Calculated properties

| Formula | Symmetry | Functional | Result |
|---|---|---|---|
| Ba7Sc6Al2O19 | P63/mmc | r²SCAN | distance to the next valence band 0.00 eV |
| RbPuCl5 | C2/c | r2SCAN+rVV10 | energy of formation -2.2 eV per atom |